Computed values

Formula, Symmetry, System, measured, Functional, Result
AgAl3, Pmmm, -, -, SG4, density of electronic states g(E) within roughly 0.2 eV on either side of the Fermi level 0.325 states/eV per atom; direction-averaged Drude plasma frequency 9.378 eV; directionally averaged resistivity–mean free path product 7.509 10⁻¹⁶ Ω m²
cubic SnAg7, "Fm-3m, cubic", -, -, N12, density of electronic states g(E) within roughly 0.2 eV on either side of the Fermi level 0.250 states/eV per atom
NbIrZn, P-62m, -, -, HSE12s, density of electronic states g(E) within roughly 0.2 eV on either side of the Fermi level 0.652 states/eV per atom
cubic perovskite MoBaO3, "Pm-3m, cubic", -1% uniaxial strain along [001], -, WC, density of electronic states g(E) within roughly 0.2 eV on either side of the Fermi level 0.366 states/eV per atom; strain energy 0.936 meV atom⁻¹; uniaxial normal stress (compression negative) -2.677 GPa
monoclinic Ta2VTiC4, "P2/m, monoclinic", -, -, vdW-DF2, density of electronic states g(E) within roughly 0.2 eV on either side of the Fermi level 0.469 states/eV per atom
BiFeO3, R-3c, -, BiFeO3 (R3c): ordered moment 3.75 μB (for Fe), WC, density of electronic states g(E) within roughly 0.2 eV on either side of the Fermi level 0.590 states/eV per atom; spin polarisation near the Fermi level -52.72 %; maximum site-projected spin moment 3.213 μB
orthorhombic AlCoRu, "Cmcm, orthorhombic", -, -, HSE12, density of electronic states g(E) within roughly 0.2 eV on either side of the Fermi level 0.239 states/eV per atom; spin polarisation near the Fermi level -3.37 %; maximum site-projected spin moment 2.330 μB
ScZrCo4, F-43m, -, -, DFT (r2SCAN), density of electronic states g(E) within roughly 0.2 eV on either side of the Fermi level 1.023 states/eV per atom; direction-averaged Drude plasma frequency 3.200 eV; directionally averaged resistivity–mean free path product 11.41 10⁻¹⁶ Ω m²
tetragonal Sn2TaNb5, "P-4m2, tetragonal", -, -, r2SCAN+SOC, density of electronic states g(E) within roughly 0.2 eV on either side of the Fermi level 1.183 states/eV per atom
cubic Al2Sc6CN, "Fm-3m, cubic", +1.2% uniaxial strain along [111], -, DFT-PBEsol, density of electronic states g(E) within roughly 0.2 eV on either side of the Fermi level 0.333 states/eV per atom; strain energy 1.589 meV atom⁻¹; uniaxial normal stress (compression negative) 2.441 GPa
tetragonal Ga2ZnRu3, "P4/mmm, tetragonal", -, -, hybrid DFT (HSE06), density of electronic states g(E) within roughly 0.2 eV on either side of the Fermi level 0.874 states/eV per atom; Voigt–Reuss–Hill shear modulus 82.15 GPa; Young's modulus (Voigt–Reuss–Hill average) 218.4 GPa; single-crystal elastic constant C11 268.1 GPa; single-crystal elastic constant C12 198.3 GPa; single-crystal elastic constant C13 180.3 GPa
tetragonal CuZrSiP, "P4/nmm, tetragonal", -, -, DFT-PBEsol, density of electronic states g(E) within roughly 0.2 eV on either side of the Fermi level 0.168 states/eV per atom